First-principles data

Mg3PtPd2Ga3 [P-62m], (10-10) surface plane, 18.0 Å thick film by DFT (r2SCAN) -> mean nearest-neighbor separation 2.615 Å, extent of the slab's atomic coordinates along the surface normal 16.53 Å, smallest interatomic separation 2.516 Å
WB2 [R-3m], (11-20) surface, 6.0 Å film by DFT (r2SCAN) -> mean nearest-neighbor separation 1.880 Å, extent of the slab's atomic coordinates along the surface normal 4.667 Å, smallest interatomic separation 1.651 Å
Pt3Ga [I4/mcm], (101) surface, 6.7 Å film by DFT (r2SCAN) -> mean nearest-neighbor separation 2.569 Å, extent of the slab's atomic coordinates along the surface normal 4.620 Å
CaMgAuAl [C2/m], (001) surface plane, 15.1 Å thick film by DFT (r2SCAN) -> mean nearest-neighbor separation 2.722 Å, extent of the slab's atomic coordinates along the surface normal 14.21 Å, smallest interatomic separation 2.579 Å
TiFe2Rh, (110)-oriented film, thickness of about 8 Å, with substitution of the outermost Fe by Os by DFT (PBEsol) -> mean nearest-neighbor separation 2.487 Å, separation of the outermost nuclei along the surface normal 6.978 Å, substituent–host nearest-neighbor distance in the film 2.455 Å
CaPdAgZn [R3m], (11-20) surface, 8.8 Å film by DFT (r2SCAN) -> mean nearest-neighbor separation 2.667 Å, extent of the slab's atomic coordinates along the surface normal 6.739 Å, smallest interatomic separation 2.491 Å
B2S2O9 [C2], 2D sheet, thickness 1 layer by HSE06+D3 -> mean nearest-neighbor separation 1.434 Å, separation of the outermost nuclei along the surface normal 7.157 Å, lattice parameter a 4.188 Å, cell parameter along the b axis 7.748 Å
MgYNi2Si2 [P-3m1], (10-10) surface plane, 17.4 Å thick film by DFT (r2SCAN) -> mean nearest-neighbor separation 2.461 Å, extent of the slab's atomic coordinates along the surface normal 16.23 Å, smallest interatomic separation 2.193 Å